DFT results

Task: estimate the r2SCAN meta-GGA result for a neutral Cs vacancy (site 4 of 4) in Cs<sub>4</sub>Sb<sub>2</sub>O<sub>5</sub> (space group Cm) (44 atoms/cell).
Answer: calculated widest gap near the Fermi level 3.306 eV and calculated gap between filled and empty levels 0.000 eV

Task: estimate the rev-vdW-DF2 result for Nb<sub>6</sub>Si<sub>3</sub>S<sub>3</sub>TeSe<sub>2</sub> (space group P31m).
Answer: calculated band gap 0.0 eV

Q: What does MS1 give for Sb on the Pd site (site 2 of 3) in vysotskite (PdS) (space group P4<sub>2</sub>/m) (1 out of 16)?
A: The calculated gap between filled and empty levels is 0.000 eV.

Task: estimate the r2SCAN-L result for In<sub>4</sub>Ga<sub>4</sub>P<sub>3</sub>As<sub>5</sub> (space group P3m1).
Answer: calculated gap between filled and empty levels 0.108 eV

Task: estimate the HSE06 hybrid DFT result for Ni substituting for Ta in D022 TaPd3 (space group I4/mmm) (1 in 9).
Answer: density of states within about 0.4 eV of the Fermi level 0.296 states/eV per atom, spin polarisation near the Fermi level 4.50 %, net spin moment of the cell 1.838 μB and largest spin moment on one atom 1.477 μB

Task: estimate the r2SCAN meta-GGA result for the (11-20) surface of Co2PtTe6 (space group P-31m) (10.0 Å film).
Answer: density of states within about 0.2 eV of the Fermi level 0.714 states/eV per atom

Task: estimate the vdW-DF3-opt2 result for the (10-10) face of YAgAl (space group P-62m) (12.4 Å slab).
Answer: density of states within about 0.2 eV of the Fermi level 0.739 states/eV per atom

Task: estimate the HSE06 hybrid DFT result for Rb<sub>2</sub>TiBr<sub>4</sub>I<sub>2</sub> (space group C2/m).
Answer: energy of formation -1.6 eV/atom